Computed values

1. Si2GeO6 (C222): HSE03 theoretical electronic band gap 6.41 eV
2. Si3CSn2 (Imm2): PBEsol theoretical electronic band gap 0.00 eV
3. Ba2Sn (Pnma), (010) surface, 8.3 Å film: PBE+D3(BJ) theoretical electronic band gap 0.00 eV
4. wurtzite AlN (P63mc): HSE06@PBE theoretical electronic band gap 5.54 eV; vs experiment: band gap = 6.2 eV (wurtzite, 300 K, direct)
5. Cd2SiO4 (Fd-3m): PBE+D3(BJ) theoretical electronic band gap 1.25 eV
6. HfZrO4 (I41/a), (110) surface, 7.2 Å film: PBE theoretical electronic band gap 3.61 eV
7. BaSrTiO4 (I4mm), (100) surface, 5.9 Å film: PBEsol theoretical electronic band gap 1.78 eV
8. Sc5InN6 (C2/m): PBE theoretical electronic band gap 0.49 eV
9. 6H-ZnS (P63mc), (10-10) surface, 4.4 Å film: HSE06@PBE theoretical electronic band gap 1.75 eV; vs experiment: bulk ZnS (6H, P63mc): band gap = 3.84 eV
10. Ti5NbN6 (C2/m): optB88-vdW theoretical electronic band gap 0.00 eV
11. Ga4SbP3 (P-43m): optB88-vdW theoretical electronic band gap 0.33 eV
12. CuGaPCl (R3m): HSE06 theoretical electronic band gap 2.55 eV